Simulation summary

| Formula | Symmetry | Functional | Remark | Static dielectric constant |
|---|---|---|---|---|
| hexagonal In2RbSe4Tl | P-6m2 | PBEsol | doubtful | 20.5 |